Simulation summary

Be2Ge2AsP3 (C2), point defect Si_{P} by the study of a defect (r2SCAN, along one configuration coordinate) => defect's Huang-Rhys factor 1.8, room-temperature width of the acceptor's emission band 0.20 eV
luzonite Cu3AsS4, point defect Ni_{Cu} by the study of a defect (r2SCAN, along one configuration coordinate) => defect's Huang-Rhys factor 3.4, room-temperature width of the acceptor's emission band 0.16 eV